LaCrS3 [Pnma], (001) surface, 6.5 Å film | DFT-PBEsol | highest spin magnetic moment among all atomic sites: 2.773 μ_B